Formula; Method; d_min(adatom–Ir) at the saddle point of the lowest-energy hopping path [Å]; z_TS − z_top(clean) for the lowest-barrier hop [Å]; Bader charge at the transition state for the most favourable hop [e]; abs(μ_spin) on the adatom (Hirshfeld, easiest-hop saddle) [μB]
S_1 on Ir(100); r²SCAN+rVV10; 2.21; 1.77; -0.24; 0.00